Calculated properties

r²SCAN gives WGd₂O₆ [P2₁2₁2₁] a formation energy per atom of -3.24 eV atom⁻¹. When WGd2O6 (C2/c) is measured, the formation enthalpy is -2824 kJ/mol.
r²SCAN gives Pt₃SrO₆ [Immm] a magnetization M of 0.00 μ_B/atom.
r²SCAN predicts that Ta₄NiMg₃Bi₂La₂Sr₄O₂₄ [P-1] has a formation energy per atom of -2.97 eV atom⁻¹.
r2SCAN+rVV10 predicts that AlCsTe₂ [I4/mcm] has an average volume per atom of 36.5 Å³/atom.
HSE predicts that NbTaNa₂Se₂S₂ [P-6m2] has a magnetization M of 0.00 μ_B/atom.
r²SCAN gives KPt5Ge2 [I4/mcm] a formation energy per atom of 0.12 eV atom⁻¹.
r²SCAN predicts that PbTeO₃(001) [C2/c] has a surface energy of 0.17 J/m2.
HSE predicts that MnLi₃₁O₈SCl₁₅ [Cm] has a calculated band gap of 4.33 eV.
HSE gives Mn11ScGe11O33(BO3) [P1] (remark: the magnetic order is undecided) a largest site-resolved magnetic moment of 4.26 Bohr magnetons, a magnetization of 0.08 T and a FM stabilisation energy against the most favourable competing order of -23 meV per magnetic atom.
r²SCAN gives Ti₃SrO₇ [P2₁/m] a modulus of elasticity in shear of 42 GPa and a modulus of elasticity in tension of 108 GPa.
PBE0 predicts that Al₃₅EuON₃₅ [P3m1] has a formation energy per atom of -1.50 eV atom⁻¹.
r2SCAN+D4 gives La₆N₂H₄As₅ [C2/m] a formation energy per atom of -1.29 eV atom⁻¹.